Calculated properties

Calculations on MgAlCrS4 in Imma with r2SCAN yield an Al quadrupolar coupling constant C_Q (absolute value) of 2.74 MHz, a highest pure quadrupole resonance frequency of aluminum of 0.728 MHz, a V_zz(Cr) of -2.05 ×10²¹ V/m², a (V_xx − V_yy)/V_zz at the Cr site of 0.06, a Cr quadrupolar coupling constant C_Q (absolute value) of 7.44 MHz and a highest pure quadrupole resonance frequency of chromium of 3.72 MHz. With r²SCAN+U+rVV10, we obtain for Cu1 N2 O6 in P-1 a site-averaged Cu spin moment (incl. induced contributions) of 1 μ_B. Calculations on Nb4 Ta1 Ti1 in C2/m with r2SCAN yield a width of the hyperbolic region of 0.00 eV and an average interband ε₂ between 800 and 2500 nm of 38. Calculations on Ba3 Ge2 In2 in Immm with r2SCAN yield an interband imaginary permittivity ε″ at 0.5 eV of 7.5, an interband imaginary permittivity ε″ at 0.75 eV of 8.9, an interband imaginary permittivity ε″ at 1 eV of 12, an interband imaginary permittivity ε″ at 1.25 eV of 13, an interband imaginary permittivity ε″ at 1.5 eV of 12 and an interband imaginary permittivity ε″ at 2 eV of 15. With r2SCAN, we obtain for Al2 Au4 Y1 in Pnma an yttrium 4d occupation number per atom of 2.2, a DOS-weighted average of E − E_F over occupied Y 4d states of -2.91 eV, a gold 5d occupation number per atom of 9.6, a DOS-weighted average of E − E_F over occupied Au 5d states of -5.16 eV, an aluminum 3p occupation number per atom of 2.5 and a DOS-weighted average of E − E_F over occupied Al 3p states of -3.82 eV. With r²SCAN+rVV10, we obtain for As4 Ba1 Sr1 in Pm a percentage of solar radiation absorbed by an opaque slab of 65 %, a T_vis of a 10 nm film of 42 %, a width of the hyperbolic region of 0.00 eV and an average interband ε₂ between 800 and 2500 nm of 7.8. With r2SCAN, we obtain for ScCo2Ge2 in I4/mmm a scandium 3d occupation number per atom of 1.9, a DOS-weighted average of E − E_F over occupied Sc 3d states of -2.28 eV, a cobalt 3d occupation number per atom of 8.0, a DOS-weighted average of E − E_F over occupied Co 3d states of -2.00 eV, a germanium 4s occupation number per atom of 1.4 and a DOS-weighted average of E − E_F over occupied Ge 4s states of -9.72 eV. Calculations on Ba1 Se1 Te1 in Imm2 with r²SCAN+rVV10 yield a 450 nm reflectance of 29 %, a 550 nm reflectance of 29 %, a 633 nm reflectance of 34 % and a 650 nm reflectance of 35 %. Calculations on CoPO4 in C2221 with r²SCAN+U yield a mean atomic volume of 14.4 Å³ per atom. Calculations on Al1 Ba2 Sn2 in C2/m with r2SCAN yield an average Bader volume of Ba of 31.7 Å^3, an average Bader volume of Al of 20.9 Å^3 and an average Bader volume of Sn of 48.2 Å^3. Calculations on Al3 Mn1 Ni4 in R-3m with r2SCAN yield a shear elastic modulus of 60.8 GPa, a modulus of elasticity of 163 GPa, a transverse contraction ratio of 0.34, a density of 6.49 g/cc, a B of 170 GPa and a universal anisotropy of 7.3. Calculations on V5Mn3 in P4/mmm with r2SCAN yield a mean atomic volume of 12.6 Å³ per atom.